* InGaZnO4 in the amorphous phase, O atom (bonded to 1 In and 2 Zn; 1.63 Å from the defect) at interstitial H (charge -1; as a hydroxyl; nearest metals In at 2.4 Å, Zn at 2.5 Å, Ga at 2.6 Å, Zn at 2.9 Å and In at 3.0 Å): HSE06 on r²SCAN geometries (remark: such values missed their lab check; a learned potential made the glass; the structure isn't a minimum in HSE06; it may ionize in a larger cell; metals trap two of the electrons, and in HSE06 such forms are almost never as stable as charge +1; the sign means little, as η is near 1) quadrupole coupling C_Q of ¹⁷O -2.70 MHz